Calculated properties

* wurtzite Zn0.67Mg0.33O with Zr on 4.17% of the cation sites and compensating vacancies on 4.17% of the cation sites, stress-free, one quasi-random Zn28Mg16Zr2O48 cell, uniform polarization reversal through the layered hexagonal structure: r2SCAN+rVV10 (remark: this method missed its lab check; real films switch at far lower fields) intrinsic coercive field from the path's steepest slope (forward) 4.7 MV/cm, intrinsic coercive field from the path's steepest slope (backward) 5.6 MV/cm
* an O vacancy near the interface of nitrided SiO2 on Si(001), 2.7 Å into the amorphous SiO2 from interface 1, at a site bonded to 2 Si: hybrid DFT (HSE06) (remark: one site in one model; this method missed its lab check) isotropic Si-29 hyperfine coupling of the atom with the most spin (charge state +1) -907.7 MHz
* sapphire (Al₂O₃), complex of hydrogen in an interstitial position and yttrium on the aluminum site, charge +1, atom: O with 1 H at 0.99 Å, 3 Al at 1.93 to 2.19 Å and 1 Y at 2.40 Å, 1.0 Å from the defect: r2SCAN ΔSCF (remark: such values missed their lab check) core-level O 1s binding-energy shift (relative to the perfect crystal) 2.36 eV, initial-state part of the O 1s shift (relative to the perfect crystal) 2.25 eV, final-state (screening) part of the O 1s shift (relative to the perfect crystal) 0.11 eV
* amorphous In2O3, O atom (bonded to 3 In; 2.65 Å from the defect) at an O vacancy with one H 3.8 Å away (charge -1; as H on metal; the missing O was bonded to 3 In; the metals nearest to the vacant site are In at 1.8 Å, In at 1.9 Å, In at 2.2 Å, In at 3.5 Å and In at 3.5 Å): LAK on r2SCAN geometries (remark: such values missed their lab check; a learned potential made the glass; it may ionize in a larger cell; metals trap two of the electrons, and in HSE06 such forms are almost never as stable as charge +1) quadrupole coupling C_Q of ¹⁷O 3.57 MHz
* alpha-quartz SiO2 in P3221, Ga on Si's site next to Mg on Si's site, in its lowest form at each charge: DFT (r2SCAN) (remark: the supercell may bias an open shell's anisotropy; not checked against measurements) lowest principal value of the elastic dipole (positive if it expands the crystal) (charge 0) -7.5 eV, middle principal value of the elastic dipole (positive if it expands the crystal) (charge 0) 3.8 eV, highest principal value of the elastic dipole (positive if it expands the crystal) (charge 0) 10.2 eV
* a-In–Ga–Zn–O with cation ratio In:Ga:Zn = 5:1:6, Zn atom (bonded to 4 O; 3.20 Å from the defect) at interstitial H (charge +1; as a hydroxyl; nearest metals Zn at 2.4 Å, Ga at 2.6 Å, Zn at 2.6 Å, Zn at 2.7 Å and In at 2.8 Å): HSE06 on r2SCAN geometries (remark: such values missed their lab check; a learned potential made the glass) quadrupole coupling C_Q of ⁶⁷Zn 12.9 MHz
* CoCl₂···Si₂H₆ precursor complex on the gas-phase silylation pathway to Co(SiH₃)Cl + SiH₃Cl, multiplicity = 4: ωB97X-D3(BJ) entropy at 298 K and 1 bar relative to the separated reactants -139.1 J/(mol K), Co-H distance (additional bond between the two reactants) 1.93 Å, Co-H Mayer bond order (additional bond between the two reactants) 0.21, Co-Si distance (additional bond between the two reactants) 2.75 Å, Co-Si Mayer bond order (additional bond between the two reactants) 0.23, total Hirshfeld charge on the first reactant's atoms -0.25 e
* gas-phase dissociation Cr(CO)5(SMe2) → Cr(CO)5 + Me2S: PBE0-D3(BJ)//ωB97X-D3(BJ) (remark: not checked against measurements) bond dissociation energy at 0 K 1.47 eV
* amorphous gallium zinc oxide with an atomic Ga:Zn ratio of 2:1, 13 O atoms (those within 4 Å of the defect) at an O vacancy (charge +2; the missing O was bonded to 2 Ga and 1 Zn; nearest metals Zn at 1.7 Å, Ga at 2.2 Å, Ga at 2.6 Å, Ga at 3.1 Å and Zn at 3.1 Å): DFT (r2SCAN) (remark: not checked against measurements; a learned potential made the glass; includes a lasting rearrangement of the glass; without the cell's charged background, about 0.2 eV higher per unit of positive charge) mean initial-state O 1s binding-energy shift (relative to the same atoms without the defect) 0.01 eV
* insertion WBr₅(g) + SiCl₂(g) → W(SiBrCl₂)Br₄(g): ωB97X-D3(BJ) (remark: the bond is only partly broken in the product) Hirshfeld charge on the W in the product 0.26 e, Hirshfeld charge on the Si in the product 0.22 e
* amorphous In-Ga-Zn oxide (In:Ga:Zn = 1:3:2), O atom (bonded to 1 In, 1 Ga and 1 Zn; 3.10 Å from the defect) at interstitial H (charge -1; as H on metal; nearest metals Zn at 1.8 Å, In at 2.0 Å, Zn at 2.6 Å, Ga at 2.8 Å and Ga at 2.9 Å): HSE06 on r2SCAN geometries (remark: such values missed their lab check; a learned potential made the glass; usually not the lowest form at this charge) quadrupole coupling C_Q of ¹⁷O 4.77 MHz
* dissociation of adsorbed CH₃OH into adsorbed CH₃O and H on Rh(111) with 1.9 preadsorbed Cp ligands per nm², 1.57 nm² surface supercell: rev-vdW-DF2 O-H distance in the transition state (breaking bond) 1.52 Å, magnitude of the transition state's imaginary frequency (rigid slab) 558 cm-1, net Bader charge on the adsorbate in the transition state -0.32 e, zero-point correction to the forward barrier -0.19 eV
* antipolar o-Hf₀.₅Zr₀.₅O₂ (Pbca) doped with 12.5 cat.% Y and with F on 6.25% of the anion sites, fully relaxed, single Hf₁₄Zr₁₄Y₄O₆₀F₄ SQS: DFT (r2SCAN) (remark: not checked against measurements) shortest edge of the pseudocubic cell 5.071 Å, middle edge of the pseudocubic cell 5.135 Å, longest edge of the pseudocubic cell 5.278 Å
* single C-for-Ta substitution 0.6 Å deep in the N-terminated ε-TaN(101̄1) slab, relaxed C position: off-site: rev-vdW-DF2 distance from C to the nearest Ta 2.21 Å
* surface reaction Al(CH₃)₃F(ads) + MoF₅(ads) → Al(CH₃)₂F(ads) + Mo(CH₃)F₅(ads) on Mo(111): rev-vdW-DF2 (remark: this method missed its lab check; only an estimate, as no saddle converged; further bonds break past the saddle) activation barrier from the separately adsorbed reactants 1.69 eV
* clean GaN(101̄0), surface N atom (bonded to H and 3 Ga; level with the adsorbate-free surface's top heavy atom) beside reacted H2O2 (split into HO2 (on Ga) and H (on N)), surface coverage 1.01 nm⁻²: r2SCAN on r2SCAN+rVV10 geometries (remark: other products may be lower) Bader charge of N (ground state) -1.50 e, Bader charge of N (with the core hole, counting its charge) -1.31 e
* luzonite-type Ga₃AlAs₄, calcium on the gallium site, ordered compound, μi set to the pure elements: r2SCAN with HSE06 band edges (remark: not checked against measurements) formation energy with Fermi level in mid gap 0.16 eV, most stable charge with Fermi level in mid gap -1 e
* freestanding (101)-oriented tetragonal HfO₂ (P42/nmc) thin film with a thickness of 6 cation layers, indices based on a 3.6 × 3.6 × 5.2 Å unit cell, no adsorbates, 2 In_Hf + 1 V_O per 45 Å² cell, dopants at the slab center: one-shot HSE06 on r2SCAN+rVV10 orbitals and geometries (remark: not checked against measurements; the doped film is only metastable; includes a rearrangement of a face) solution energy (taking up bixbyite In2O3 and giving off monoclinic HfO2) 0.465 eV per In
* Pbcn-phase HfO₂ with Si and Ti substituting 3.12% and 3.12% of the cations, respectively, fully relaxed, single Hf₃₀SiTiO₆₄ SQS: DFT-PBEsol (remark: not checked against measurements) shortest edge of the pseudocubic cell 4.878 Å, middle edge of the pseudocubic cell 5.159 Å, longest edge of the pseudocubic cell 5.671 Å
* interphase-boundary diffusion of Sc along coincidence-matched Rh(111)/O-terminated α-quartz SiO₂(0001), 13:4 heterointerface supercell, azimuthal angle 13.9°, misfit strain of -1.5% and -1.5% accommodated in SiO₂: RPBE (remark: the same calculation in r2SCAN missed its lab check; an idealized interface; metastable, as the host can rebuild around the defect) activation energy including any defect formation (along [-101]) 1.54 eV, activation energy including any defect formation (along [1-21]) 1.54 eV, activation energy in the easiest direction minus the bulk's -1.70 eV, activation energy in the easiest direction minus the bulk's, plus the segregation energy -4.38 eV
* transition state of the gas-phase protolysis Pt(CH3)3Cp + HI → Pt(CH3)3I + CpH, singlet reaction channel: ωB97X-D3(BJ) H-C distance (forming bond) 1.28 Å, H-C Mayer bond order (forming bond) 0.50
* monoclinic ZrO₂, complex of lanthanum on the zirconium site and chlorine on the oxygen site, charge +1, spin 1/2, on the O site with 3 Zr at a mean 2.09 Å, about C1 symmetry, nucleus: Cl with 2 O at 2.35 to 2.68 Å, 3 Zr at 2.49 to 2.97 Å and 1 La at 2.84 Å, part of the defect, 2.35 Å from the atom with the most spin: r2SCAN on HSE06 geometries (remark: this charge is never the stable one; the sign means little, as η is near 1) quadrupole coupling eQVzz/h of ³⁵Cl -20.5 MHz
* H transport along the Σ11 (113)/[11̄0] symmetric tilt grain boundary in face-centred cubic Ag: DFT (r2SCAN) (remark: this method missed its lab check) segregation energy from its most stable site in bulk Ag (negative if bound) -0.08 eV
* near-interfacial O_i defect in the a-HfO₂/single-layer MoS₂ heterostructure, 0.1 Å into the monolayer MoS2 from interface 1, bonded to 1 S at charge 0, bonded to 1 H + 1 Hf at charge -2: HSE06+D3(BJ) (remark: one site in one model; a metastable level; the defect moves or rebonds away from this site; this method missed its lab check) transition level above valence band of monolayer MoS2 (-1/-2) 1.20 eV, transition level below conduction band of monolayer MoS2 (-1/-2) 0.92 eV, transition level above valence band of amorphous HfO2 (-1/-2) 2.01 eV, transition level below conduction band of amorphous HfO2 (-1/-2) 3.54 eV
* TS of the protolysis HfCl₂F₂(g) + HF(g) → HfClF₃(g) + HCl(g), singlet reaction channel: ωB97X-D3(BJ) H-Cl distance (forming bond) 1.50 Å, H-Cl Mayer bond order (forming bond) 0.56
* one scandium atom incorporated on the aluminum sublattice of IrAl at 4.4 Å below the Al/Ir-terminated (110) face: RPBE on rescaled rev-vdW-DF2 geometries (remark: the same calculation in rev-vdW-DF2 missed its lab check on pure metals) substitution energy (Sc taken from solid Sc, Al returned to solid Al) 0.07 eV
* amorphous indium zinc oxide with an atomic In:Zn ratio of 5:1, In atom (bonded to 6 O; 2.97 Å from the defect) at an O vacancy holding two H (charge +2; as one H on metal and a hydroxyl; the missing O was bonded to 3 In; nearest metals In at 1.9 Å, In at 2.2 Å, In at 2.7 Å, In at 3.1 Å and In at 3.3 Å): HSE06 on r2SCAN geometries (remark: such values missed their lab check, which had only other elements; a learned potential made the glass) quadrupole coupling C_Q of ¹¹⁵In -390 MHz
* amorphous indium zinc oxide with an atomic In:Zn ratio of 1:3, O atom (bonded to 1 In and 3 Zn; 3.35 Å from the defect) at interstitial H (charge +1; as a hydroxyl; nearest metals Zn at 2.4 Å, In at 2.5 Å, Zn at 2.5 Å, In at 2.6 Å and Zn at 3.0 Å): HSE06 on r2SCAN geometries (remark: such values missed their lab check; a learned potential made the glass) quadrupole coupling C_Q of ¹⁷O 1.03 MHz
* MoO₂F₂ + TiCl₄ → MoO₂ClF + TiCl₃F (gas-phase ligand exchange): ωB97X-D3(BJ) transition-state entropy at 298 K and 1 bar (relative to the separated reactants, singlet path, step 2 of 2) -171.8 J/(mol K), zero-point contribution to the transition-state enthalpy (relative to the separated reactants, singlet path, step 2 of 2) 3.0 kJ/mol
* amorphous InGaZnO4, In atom (bonded to 5 O; 3.46 Å from the defect) at an O vacancy with one H 2.2 Å away (charge -1; as H on metal; the missing O was bonded to 1 In, 1 Ga and 1 Zn; the metals nearest to the vacant site are In at 1.6 Å, Ga at 1.7 Å, Zn at 2.5 Å, Zn at 2.7 Å and Ga at 3.7 Å): LAK on r2SCAN geometries (remark: such values missed their lab check, which had only other elements; a learned potential made the glass; metals trap two of the electrons, and in HSE06 such forms are almost never as stable as charge +1) quadrupole coupling C_Q of ¹¹⁵In 190 MHz
* AlH2(EtCp) adsorbed on Al-terminated NiAl(100): optB88-vdW//rev-vdW-DF2 (remark: the same calculation in rev-vdW-DF2 missed its lab check on binding energies; an adsorbate's ring lies on the surface, and has nearly left its metal) harmonic free energy of adsorption at 10 Pa (200 °C) -1.96 eV, harmonic free energy of adsorption at 10 Pa (300 °C) -1.62 eV, harmonic free energy of adsorption at 10 Pa (400 °C) -1.28 eV
* Ge₃N₄ in P6₃/m, β-Si₃N₄-type phase, tensile loading in the [101̄0] direction, all other stresses zero: DFT-PBEsol true tensile stress (at 1% tensile strain) 2.10 GPa, true tensile stress (at 2.5% tensile strain) 5.43 GPa, true tensile stress (at 5% tensile strain) 11.1 GPa, true tensile stress (at 7.5% tensile strain) 16.8 GPa, true tensile stress (at 10% tensile strain) 22.4 GPa, true tensile stress (at 12.5% tensile strain) 27.7 GPa